Computed values

| crystal | space group | theory | result |
|---|---|---|---|
| Sr3Ga2N4 | Pnna | r2SCAN | mean on site force constant (Sr) 108 N/m; mean on site force constant (Ga) 265 N/m; mean on site force constant (N) 168 N/m |
| YbBi2O4Br | #123 | r2SCAN | mean on site force constant (Yb) 186 N/m; mean on site force constant (Bi) 216 N/m; mean on site force constant (O) 157 N/m; mean on site force constant (Br) 37 N/m |
| CaMn2As2 | P-3m1 | r2SCAN | mean on site force constant (Ca) 68 N/m; mean on site force constant (Mn) 101 N/m; mean on site force constant (As) 124 N/m |
| NaNpO2(CO3) | Pmn21 | r2SCAN | mean on site force constant (Na) 40 N/m; mean on site force constant (Np) 609 N/m; mean on site force constant (C) 908 N/m; mean on site force constant (O) 328 N/m |
| DyNi(SO4)(OH)3 | #62 | r2SCAN+U | mean on site force constant (Dy) 218 N/m; mean on site force constant (Ni) 234 N/m; mean on site force constant (H) 272 N/m; mean on site force constant (S) 1228 N/m; mean on site force constant (O) 378 N/m |
| LaCr3(BO3)4 | R32 | r2SCAN+U | mean on site force constant (La) 201 N/m; mean on site force constant (Cr) 371 N/m; mean on site force constant (B) 606 N/m; mean on site force constant (O) 348 N/m |
| Mg2RuH4 | #63 | r2SCAN | mean on site force constant (Mg) 97 N/m; mean on site force constant (Ru) 428 N/m; mean on site force constant (H) 85 N/m |
| BaV6O11 | #63 | r2SCAN+U | mean on site force constant (Ba) 115 N/m; mean on site force constant (V) 296 N/m; mean on site force constant (O) 190 N/m |
| HgC4N3H5Cl2 | P21/m | r2SCAN+rVV10 | mean on site force constant (Hg) 92 N/m; mean on site force constant (C) 828 N/m; mean on site force constant (N) 694 N/m; mean on site force constant (H) 244 N/m; mean on site force constant (Cl) 57 N/m |
| Ba3CoScO6 | #167 | r2SCAN+U | mean on site force constant (Ba) 120 N/m; mean on site force constant (Co) 388 N/m; mean on site force constant (Sc) 265 N/m; mean on site force constant (O) 151 N/m |
| Ca2LaInSe4 | P2/m | r2SCAN+rVV10 | mean on site force constant (Ca) 69 N/m; mean on site force constant (La) 100 N/m; mean on site force constant (In) 41 N/m; mean on site force constant (Se) 67 N/m |
| Ca3CoScO6 | R-3c | r2SCAN+U | mean on site force constant (Ca) 132 N/m; mean on site force constant (Co) 500 N/m; mean on site force constant (Sc) 310 N/m; mean on site force constant (O) 187 N/m |
| BaCaGa4O8 | P-31m | r2SCAN | mean on site force constant (Ba) 76 N/m; mean on site force constant (Ca) 135 N/m; mean on site force constant (Ga) 382 N/m; mean on site force constant (O) 231 N/m |
| BaCu2Se2 | #139 | r2SCAN | mean on site force constant (Ba) 51 N/m; mean on site force constant (Cu) 35 N/m; mean on site force constant (Se) 95 N/m |
| LuNiO3 | P21/c | r2SCAN+U | mean on site force constant (Lu) 221 N/m; mean on site force constant (Ni) 373 N/m; mean on site force constant (O) 192 N/m |
| CoF2 | Fm-3m | r2SCAN+U | mean on site force constant (Co) 153 N/m; mean on site force constant (F) 121 N/m |
| NaTlO2 | R-3m | r2SCAN | mean on site force constant (Na) 51 N/m; mean on site force constant (Tl) 208 N/m; mean on site force constant (O) 114 N/m |
| KBS2 | #167 | r2SCAN | mean on site force constant (K) 28 N/m; mean on site force constant (B) 316 N/m; mean on site force constant (S) 196 N/m |
| Ca2Nb2O7 | #4 | r2SCAN | mean on site force constant (Ca) 115 N/m; mean on site force constant (Nb) 528 N/m; mean on site force constant (O) 209 N/m |
| AgAlCr4S8 | #216 | r2SCAN | mean on site force constant (Ag) 84 N/m; mean on site force constant (Al) 167 N/m; mean on site force constant (Cr) 190 N/m; mean on site force constant (S) 158 N/m |
| RuOF | #84 | r2SCAN | mean on site force constant (Ru) 443 N/m; mean on site force constant (O) 291 N/m; mean on site force constant (F) 125 N/m |
| BaRh2B2 | I4/mmm | r2SCAN | mean on site force constant (Ba) 63 N/m; mean on site force constant (Rh) 270 N/m; mean on site force constant (B) 158 N/m |
| C15b ZrNi5 | - | r2SCAN | mean on site force constant (Zr) 151 N/m; mean on site force constant (Ni) 159 N/m |
| RhSb | #62 | r2SCAN | mean on site force constant (Rh) 127 N/m; mean on site force constant (Sb) 166 N/m |